{"formula": "Pd2Sn9Sr3", "sg": "Immm, No. 71", "xc": "DFT-r2SCAN", "plasma frequency [eV]": 3.62, "rms Fermi velocity [×10⁵ m/s]": 5.71, "resistivity times mean free path [×10⁻¹⁶ Ω m²]": 22.9, "lowest plasma frequency [eV]": 3.44, "highest plasma frequency [eV]": 3.76, "resistivity times mean free path along best axis [×10⁻¹⁶ Ω m²]": 22.8}
{"formula": "Br6RbTlU", "sg": "P-31c, No. 163", "xc": "r²SCAN+U", "volume [Å³/atom]": 42.8}
{"formula": "BrPoSb", "sg": "P3m1, No. 156", "xc": "r²SCAN+rVV10", "distance to the next valence band [eV]": 1.07}
{"formula": "CoSiSm", "sg": "P4/nmm, No. 129", "xc": "DFT-r2SCAN", "interband ε2 (3 eV)": 11, "interband ε2 (5 eV)": 9.3}
{"formula": "H3RbS2", "sg": "P-1, No. 2", "xc": "r²SCAN+rVV10", "hole mass (at 18° from [111]) [m_e]": 2.3, "hole mass (at 12° from [1−1−1]) [m_e]": 7.1, "hole mass (at 19° from c) [m_e]": 7.9}
{"formula": "RaFe2Se4", "sg": "I4/m", "xc": "r²SCAN+rVV10", "energy of formation [eV/atom]": -1.01}
{"formula": "PaPmSe4", "sg": "C2/m, No. 12", "xc": "r²SCAN+rVV10 shifted to the HSE06 gap", "refractive index at 589 nm (nearly perpendicular to the bc plane)": 2.55, "refractive index at 589 nm (at 5° from c)": 3.16, "refractive index at 589 nm (along b)": 3.16}
{"formula": "La2RhSn2", "sg": "C2/m, No. 12", "xc": "DFT-r2SCAN", "interband ε2 (0.5 eV)": 42, "interband ε2 (0.75 eV)": 34, "interband ε2 (1 eV)": 26, "interband ε2 (1.25 eV)": 22, "interband ε2 (1.5 eV)": 19, "interband ε2 (2 eV)": 16}
{"formula": "AgLaMg6", "sg": "R-3m, No. 166", "xc": "DFT-r2SCAN", "interband ε2 (3 eV)": 9.4, "interband ε2 (5 eV)": 1.8}
{"formula": "Br6Ce2Li", "sg": "C2/m, No. 12", "xc": "r²SCAN+rVV10", "hole mass within layers [m_e]": 12, "hole density of states mass [m_e]": 14, "effective density of valence states at 300 K [per cm³]": 1.3e+21, "distance to the next valence band of its spin [eV]": 0.01}
{"formula": "Ag2Cl9Cs3Pu", "sg": "P-3m1, No. 164", "xc": "r²SCAN+U", "sizes of spin moments (with spin-orbit coupling, Pu) [μB]": 4.08, "net spin moment (with spin-orbit coupling) [μB per formula unit]": 3.86}
{"formula": "CsF6LiMo", "sg": "C2, No. 5", "xc": "r²SCAN+U", "energy of formation [eV/atom]": -2.97}
{"formula": "Br6NaPuSn", "sg": "P-31c, No. 163", "xc": "r²SCAN+rVV10 shifted to the HSE06 gap", "refractive index at 589 nm (across c)": 2.00, "refractive index at 589 nm (along c)": 1.98}
{"formula": "AlCl3H2", "sg": "Cmcm, No. 63", "xc": "r²SCAN+rVV10", "mean electron mass [m_e]": 0.86}
{"formula": "Li2PaPd5", "sg": "I4/mmm, No. 139", "xc": "DFT-r2SCAN", "states at the Fermi level [per eV per atom]": 0.47}
{"formula": "Hf2ON2", "sg": "P1", "xc": "DFT-r2SCAN", "electron density of states mass [m_e]": 0.65, "effective density of conduction states at 300 K [per cm³]": 1.3e+19, "distance to the next conduction band [eV]": 0.62, "hole mass [m_e]": 1.8, "hole density of states mass [m_e]": 2.9, "effective density of valence states at 300 K [per cm³]": 1.2e+20}